Computed values

La3Al2 (#71) by LAK → density of states within about 0.2 eV of the Fermi level 0.631 states/eV per atom
CdI2-type VI2, [1-100] axis strained uniaxially by +1.5% by r²SCAN+rVV10 → largest spin moment on one atom 2.816 μB, energy relative to the unstrained cell 1.224 meV/atom, uniaxial stress, positive in tension 0.820 GPa
FeGaGe (P4/nmm) by vdW-DF3-opt1 → volume 14 Å³/atom
TaCoPtZn (I-4m2) by DFT-PBEsol → bulk modulus 237 GPa